With r2SCAN+rVV10, we obtain for Cu₄TeS₃ in Pmn2₁ a mean atomic volume of 18.6 Å^3/atom.